C_N in zinc blende boron nitride (charge 0, spin 1/2, about C3v symmetry, nucleus: B with 4 N at 1.56 to 1.58 Å, 4.03 Å from the atom with the most spin, mean of 3 alike) was studied in DD-PBE0 on HSE06 geometries, where its a_iso(¹¹B) equals 3.69 MHz, its b(¹¹B) (A∥ = a + 2b) equals 1.80 MHz, its ¹¹B quadrupolar coupling constant C_Q equals 0.28 MHz and its integrated spin magnetization in the atom's Voronoi volume equals 0.011 electrons.